RbNaCdSnS4 [I-4]
functional: MS0
volume: 27.9 Å³ per atom

Sc2GeO [P6_3/mmc]
functional: DFT-r2SCAN
volume: 15.0 Å³ per atom